As4 Ti3 Zr1 (space group P3m1); DFT-r2SCAN; total magnetic moment per atom 0.00 μB/atom
Fr3As2Cl9 (space group Pnma); r2SCAN+rVV10; total magnetic moment per atom 0.00 μB/atom
Mg2 Te3 Zn1 (space group Cmc21); r2SCAN+rVV10; total magnetic moment per atom 0.00 μB/atom
Ba1 F1 Se1 (space group C2/m); r2SCAN+rVV10; total magnetic moment per atom 0.00 μB/atom
P1 Si31 Ti16 (space group C2); DFT-r2SCAN; total magnetic moment per atom 0.00 μB/atom
As1 Pd1 S1 (space group P213); r2SCAN+rVV10; total magnetic moment per atom 0.00 μB/atom
Ir1 Ni1 Si1 (space group Pnma); OFR2; total magnetic moment per atom 0.00 μB/atom
Fe14 Ge1 V1 (space group Pm-3m); DFT-r2SCAN; total magnetic moment per atom 2.08 μB/atom